Simulation summary

| formula | case | functional | remark | result |
|---|---|---|---|---|
| cobalt replacing ruthenium at a Σ5 (210)[001] symmetrical tilt boundary in CsCl-structured RuAl | number of solute atoms per unit GB area = 0.84 nm⁻² | r2SCAN + Landauer transport | this method missed its lab check on pure metals' clean boundaries; what a magnetic solute adds depends strongly on the functional; may not be converged | spin-up channel area-specific resistance 4.00 fΩ m²; spin-down channel area-specific resistance 4.01 fΩ m² |
| the hcp Ti(0001) / Al-terminated θ-CuAl2(110) junction | listed from the bottom up, matched at 3:1 surface cells, strained by up to 3%, close-packed rows parallel | r2SCAN + Landauer transport | this method missed its lab check on sharp joins of pure metals; an idealized interface; a layer is distorted or partly rebuilt; may not be converged | spin-down channel area-specific resistance 12.4 fΩ m² |
| cobalt impurity at the Σ5 (310)[001] symmetric tilt boundary in fcc iridium | on Ir sites, solute coverage 4.28 atoms/nm² | PBEsol + Landauer transport | the same calculation in r2SCAN missed its lab check on pure metals' clean boundaries; the solute hardly binds there; the solute's site lies off the boundary plane; the functionals differ widely on the added resistance; what a magnetic solute adds depends strongly on the functional; may not be converged | spin-up channel area-specific resistance 1.49 fΩ m²; spin-down channel area-specific resistance 1.45 fΩ m² |
| manganese at the (21-31) twin interface in hexagonal close-packed ruthenium | on Ru sites, solute coverage 3.21 atoms/nm² | LDA + Landauer transport | the same calculation in r2SCAN missed its lab check on pure metals' clean boundaries; the functionals differ widely on the added resistance; what a magnetic solute adds depends strongly on the functional; may not be converged | spin-up channel area-specific resistance 1.54 fΩ m²; spin-down channel area-specific resistance 1.65 fΩ m² |
| Mn substituting for Al at the Σ5 (310)[001] symmetric tilt grain boundary in θ-CuAl2 | 1.1 solute atoms per nm² | PBEsol + Landauer transport | the same calculation in r2SCAN missed its lab check on pure metals' clean boundaries; may include another fault beside the boundary; what a magnetic solute adds depends strongly on the functional; may not be converged | spin-up channel area-specific resistance 1.07 fΩ m²; spin-down channel area-specific resistance 1.15 fΩ m² |